DFT results

Sc3Ir2Ga3 [#157], neutral Ir-on-Ga antisite, 24-atom supercell, referenced to the pure elements by PET-OMAD-S (machine-learned potential) -> defect formation energy 0.26 eV